silicon-I, (Ga(Si) + Cr(i)) complex, charge +1, spin 2, about Cs symmetry, nucleus: Si with 3 Si at 2.34 to 2.39 Å, 1 Ga at 2.45 Å and 1 Cr at 2.76 Å, 2.76 Å from the atom with the most spin | PBEsol on HSE06 geometries (remark: the isotropic part lacks core polarization) | Fermi-contact hyperfine coupling a for silicon-29 -1.49 MHz | anisotropic HF interaction constant b for ²⁹Si (defined by A∥ = a + 2b) -2.51 MHz
hexagonal lanthanum oxide, (F(O) + Vac(O)) complex, charge -1, spin 1, on the O site with 6 La at a mean 2.73 Å and the O site with 4 La at a mean 2.39 Å, about Cs symmetry, nucleus: La with 7 O at 2.36 to 2.78 Å, 5.37 Å from the atom with the most spin, mean of 2 alike | HSE06 (remark: hardly checked against measurements for such a metal; the orbital term is left out, and may be large; the isotropic part lacks core polarization) | principal ¹³⁹La hyperfine coupling of smallest magnitude -6.19 MHz | lanthanum-139 principal hyperfine constant A_2 (second largest in magnitude) -7.94 MHz | largest-magnitude principal value of the ¹³⁹La hyperfine tensor -8.18 MHz
a-InGaO (In:Ga = 1:5), O atom (bonded to 1 In and 2 Ga; 2.89 Å from the defect) at an O vacancy holding two H (charge 0; as two H on metals; the missing O was bonded to 3 Ga; nearest metals Ga at 1.9 Å, Ga at 2.0 Å, Ga at 2.1 Å, Ga at 3.7 Å and Ga at 3.9 Å) | r2SCAN (remark: such values missed their lab check; a learned potential made the glass) | nuclear quadrupole coupling constant C_Q of ¹⁷O 7.01 MHz | electric field gradient asymmetry parameter 0.60
2H-aluminum nitride, Os(Al), charge 0, spin 1/2, about Cs symmetry, nucleus: Al with 4 N at 1.89 to 1.92 Å, 3.3 Å from the atom with the most spin, mean of 2 alike | HSE06 | ²⁷Al quadrupolar coupling constant 3.35 MHz | asymmetry parameter η 0.33 | atomic spin population (Voronoi partitioning) 0.002 electrons | site-projected net spin of p character (PAW sphere) 0.001 electrons
zinc-blende gallium phosphide [F-43m, No. 216], K(Ga), each chemical potential set to the energy per atom of the pure element | r2SCAN with HSE06 band edges (remark: not converged with the cell's size; not checked against measurements) | formation energy (E_F = E_g/2) 3.88 eV | q minimizing the formation energy E_f(q) at E_F = E_g/2 above the VBM -1 e
surface reaction CH3NH* → CH3N* + H* over θ-CuAl2(101) (Al/Cu termination) | RPBE//rev-vdW-DF2 (remark: not checked against measurements) | ΔE_rxn (species adsorbed separately) 0.10 eV
tetragonal Ta4N5 [I4/m, No. 87], diffusion of interstitial Sb | RPBE on r2SCAN geometries (remark: not checked against measurements; a lower, disordered structure isn't counted; a lower resting form isn't counted; a lower path may be missing) | E_m along [001] 3.86 eV | upper-bound activation energy for migration in three dimensions 4.18 eV | solution energy at the highest saddle point, relative to bulk Sb 10.97 eV | E_m for the direct interstitial mechanism, solute never residing on a host site 3.53 eV
4-layer GaSe with AbbA BccB CbbC BaaB stacking, sites labeled bottom to top, uppercase for anions and lowercase for cations | rev-vdW-DF2 with spin-orbit coupling (remark: not checked against measurements) | VBM relative to the vacuum level above (at 0.11 of the way from Γ to K) -5.433 eV | fraction of the VBM probability density in layer 1 from the bottom 14 % | fraction of the VBM probability density in layer 2 from the bottom 34 % | fraction of the VBM probability density in layer 3 from the bottom 36 % | fraction of the VBM probability density in layer 4 from the bottom 17 % | vacuum-aligned CBM at the Gamma point (top-side vacuum reference) -4.422 eV
the reaction HCOOH* → CHOH* + O* on Ru(0001) precovered with 1.3 hfac per nm², 1.59 nm² cell, hfac: hexafluoroacetylacetonate | harmonic transition-state theory on RPBE//rev-vdW-DF2 (remark: any barrier to entering the layer is left out) | log10(reaction probability per collision from the gas) at 300 °C, site blocking by the layer ignored -12.0
monoclinic hafnium oxide [P2_1/c, No. 14], (Ti(Hf) + N(i)) complex, charge +3, atom: O with 1 N at 1.44 Å and 3 Hf at 2.32 to 2.34 Å, 1.4 Å from the defect | HSE06 ΔSCF on r2SCAN geometries (remark: such values missed their lab check) | O 1s core-level shift relative to the same site in the perfect crystal 2.75 eV | O 1s binding energy minus its site-averaged value in the defect-free lattice 3.01 eV
near-interface V_Ga-3H complex at Al2O3 on GaN(0001), at a depth of 0.8 Å in GaN, measured from interface 1 between its Ga face (0001) and Al2O3 | TASK (remark: one site in one model; a metastable level in HSE06; the defect moves or rebonds away from this site; includes a wider rearrangement of the stack; the same calculation in HSE06 missed its lab check) | thermodynamic charge transition level ε(+3/+2) referenced to the GaN valence band maximum 0.92 eV
polar Pca2₁ Hf0.5Zr0.5O2 containing Gd on 12.5% of cation sites together with compensating O-site vacancies on 3.12% of O sites, (001) film, equibiaxial strain +2%, one SQS realization (Hf14Zr14Gd4O62), lowest unconstrained path found for polarization switching in 32 f.u. | HSE06 on r2SCAN+rVV10 geometries (remark: not checked against measurements) | ferroelectric switching energy barrier 28.1 meV per formula unit